{"compound": "CoNi2Al4(0001)", "space_group": "R-3m", "system": "12.9 Å film", "method": "vdW-DF-cx", "remark": "doubtful: it includes the strain energy of another functional's geometry", "surface energy [J/m2]": 1.97}
{"compound": "Hf2PdSi2", "space_group": "Immm", "system": "(100) surface, 7.6 Å film", "method": "hybrid DFT (HSE06)", "remark": "doubtful: it includes the strain energy of another functional's geometry", "surface energy [J/m2]": 2.32}
{"compound": "ordered Cd0.2Hg0.8Se0.8Te0.2(100)", "space_group": "I-4m2", "system": "4.4 Å film", "method": "PET-OMat-S (machine-learned potential)", "surface energy [J/m2]": 0.11}
{"compound": "ZrPt4Pd(010)", "space_group": "Cmcm", "system": "11.9 Å film", "method": "DFT-LDA", "remark": "doubtful: it includes the strain energy of another functional's geometry", "surface energy [J/m2]": 2.80}
{"compound": "alpha-gallium(III) oxide(0001)", "system": "6.7 Å film", "method": "SevenNet-l3i5+D3(BJ) (machine-learned potential)", "surface energy [J/m2]": 1.13}
{"compound": "PtAu", "space_group": "Cmmm", "system": "(100) surface, 5.6 Å film", "method": "vdW-DF3-opt1", "remark": "doubtful: it includes the strain energy of another functional's geometry", "surface energy [J/m2]": 2.14}
{"compound": "K2Li2ThS4(010)", "space_group": "C2/m", "system": "4.1 Å film", "method": "hybrid DFT (HSE06)", "surface energy [J/m2]": 0.43}
{"compound": "Zr2Ag3(100)", "space_group": "P4/nmm", "system": "7.0 Å film", "method": "WC", "remark": "doubtful: it includes the strain energy of another functional's geometry", "surface energy [J/m2]": 1.80}
{"compound": "YSc2Te4(001)", "space_group": "C2/m", "system": "6.4 Å film", "method": "DFT (PBEsol)", "surface energy [J/m2]": 0.95}
{"compound": "Ta2Fe3Co(10-10)", "space_group": "P6_3/mmc", "system": "8.1 Å film", "method": "hybrid DFT (HSE06)", "remark": "doubtful: it includes the strain energy of another functional's geometry", "surface energy [J/m2]": 2.53}
{"compound": "MgBe2S3", "space_group": "Cc", "system": "(010) surface, 16.4 Å film", "method": "WC", "remark": "doubtful: it includes the strain energy of another functional's geometry", "surface energy [J/m2]": 0.78}
{"compound": "CaPtAl", "space_group": "Pbcm", "system": "(010) surface, 15.1 Å film", "method": "rev-vdW-DF2", "remark": "doubtful: it includes the strain energy of another functional's geometry", "surface energy [J/m2]": 1.43}
{"compound": "DyCd", "space_group": "Pm-3m", "system": "(110) surface, 10.5 Å film", "method": "MACE-MPA-0 (machine-learned potential)", "surface energy [J/m2]": 0.80}
{"compound": "Co2Al", "space_group": "Cmmm", "system": "(100) surface, 8.0 Å film", "method": "MEAM (force field)", "surface energy [J/m2]": 2.10}
{"compound": "MnFeNi2(11-20)", "space_group": "R3m", "system": "6.1 Å film", "method": "SevenNet-l3i5 (machine-learned potential)", "surface energy [J/m2]": 2.27}
{"compound": "RbAgH2Br4", "space_group": "I222", "system": "(010) surface, 4.0 Å film", "method": "DFT-LDA", "remark": "doubtful: it includes the strain energy of another functional's geometry", "surface energy [J/m2]": 0.15}